DFT results

diamond cubic silicon, complex formed by Ni at an interstitial site and a substitutional S impurity, charge +1, spin 1/2, about C1 symmetry, nucleus: S with 1 Ni at 2.22 Å and 3 Si at 2.29 to 2.49 Å, part of the defect, 2.22 Å from the atom with the most spin by PBEsol on HSE06 geometries -> quadrupole coupling eQVzz/h of ³³S 18.0 MHz, net spin on the atom (in its Voronoi cell) 0.059 electrons
alpha-alumina, complex formed by a Cl dopant on an O site and a Ca dopant on an Al site, charge +1, spin 1/2, about C1 symmetry, nucleus: O with 4 Al at 1.84 to 1.98 Å, 2.76 Å from the atom with the most spin by hybrid DFT (HSE06) -> isotropic ¹⁷O hyperfine coupling a -3.92 MHz, axial ¹⁷O hyperfine coupling b (A∥ = a + 2b) -4.34 MHz, quadrupole coupling eQVzz/h of ¹⁷O 2.24 MHz, field-gradient asymmetry η 0.58, net spin on the atom (in its Voronoi cell) 0.023 electrons, net s spin on the atom (in its PAW sphere) 0.001 electrons
cubic lanthanum oxide, Nb dopant on a La site, Wyckoff 24d, CN = 6 (O), d_avg = 2.45 Å by DFT (r2SCAN) -> distance from the Nb atom to its nearest neighbour, O (charge +2) 1.96 Å, displacement of the Nb atom from the lattice site (charge +2) 0.00 Å, distance from the Nb atom to its nearest neighbour, O (charge +1) 1.99 Å, displacement of the Nb atom from the lattice site (charge +1) 0.02 Å, distance from the Nb atom to its nearest neighbour, O (charge 0) 1.93 Å, displacement of the Nb atom from the lattice site (charge 0) 0.75 Å
P21/c ZrO2 with 9.38% of the cations replaced by Sc and 9.38% by V, zero pressure, one Zr26Sc3V3O64 SQS by DFT-PBEsol (remark: not checked against measurements) -> energy relative to the polar Pca21 phase -38.9 meV per formula unit
indium- and lutetium-codoped wurtzite AlN, with 4.17% and 4.17% of cation sites occupied, respectively, stress-free, single Al44In2Lu2N48 special quasirandom structure, collective polarization reversal through the hexagonal-BN-like intermediate by DFT-PBEsol (remark: the same calculation in r2SCAN+rVV10 missed its lab check; real films switch at far lower fields) -> intrinsic coercive field from the path's steepest slope (forward) 26.5 MV/cm, intrinsic coercive field from the path's steepest slope (backward) 26.6 MV/cm
ordered Hf0.5Zr0.5O2 (#7), complex formed by a C dopant on an O site and an Al dopant on a Zr site, polar orthorhombic phase, Hf and Zr in alternate (001) planes, charge 0, spin 1/2, on the O site with 1 Hf and 2 Zr at a mean 2.11 Å, about C1 symmetry, nucleus: Hf with 7 O at 2.09 to 2.24 Å, 3.11 Å from the atom with the most spin by hybrid DFT (HSE06) -> net spin on the atom (in its Voronoi cell) 0.008 electrons, net s spin on the atom (in its PAW sphere) 0.001 electrons, net p spin on the atom (in its PAW sphere) 0.001 electrons, net d spin on the atom (in its PAW sphere) 0.007 electrons
the reaction Al(CH3CH(CH2)CH3)2* + ZrCp2Cl2* → Al(CH3CH(CH2)CH3)2Cl* + ZrCp2Cl* on Al-terminated D023-ZrAl3(110) by rev-vdW-DF2 (remark: this method missed its lab check) -> activation barrier from the separately adsorbed reactants 0.58 eV
rock-salt MgO with 2 Sc for Mg and 2 Li for Mg in 16 formula units, lowest arrangement found, stress-free, space group C2/m, pseudocubic axes a ≤ b ≤ c by PBEsol on r2SCAN+rVV10 geometries (remark: this method missed its lab check) -> optical permittivity along a 3.47, optical permittivity along b 3.44, optical permittivity along c 3.44